Simulation summary

| Crystal | Symmetry | Case | Method | Remark | Result |
|---|---|---|---|---|---|
| Ba2Si3O8 (dibarium trisilicate) | P21/c | (100) facet, film thickness 12.4 Å | HSEsol | - | electron affinity (EA) 1.09 eV |
| SnMn2MgO6 | R3 | - | HISS | doubtful | theoretical largest gap near E_F 1.784 eV |
| ilmenite nickel titanium oxide | R-3 | substitutional Au impurity at the Ti site (Au_{Ti}), on 1 of 8 sublattice sites | LDA+U | - | total spin moment m_s of the cell 15 μB; largest on-site spin moment 1.690 μB |
| LiScIrSb | F-43m | Na substituting for Li, 25% Na | PBE0 | - | theoretical largest gap near E_F 1.908 eV; theoretical ε(lowest unoccupied) − ε(highest occupied) 1.908 eV |